Ga5AlN4P2 in Cm, -2% biaxial strain in the (001) plane / DFT (PBE) / strain energy: 8.730 meV/atom / ⟨σ_∥⟩ (tension positive): -4.956 GPa
ordered Ga0.5In0.5P0.5Sb0.5 in R3m, +1.6% uniaxial deformation along [0001] / LAK / strain energy: 2.339 meV/atom / σ (uniaxial, tension positive): 1.663 GPa